Computed values

We ran DFT (r2SCAN) on the (001) surface of Pd3AsS5 (P212121) and found that its meta-GGA (r2SCAN) adsorption energy for *S is 0.53 eV, its r2SCAN-calculated adsorption energy E$_{ads}$ for SH is -0.42 eV and its r2SCAN adsorption energy of S relative to that of SH is 0.95 eV.

We ran DFT (r2SCAN) on Sc$_{12}$Pb$_2$N$_8$S$_3$ (P$\bar{6}$m2, No. 187) and found that its magnetic moment per atom is 0.00 μB/atom.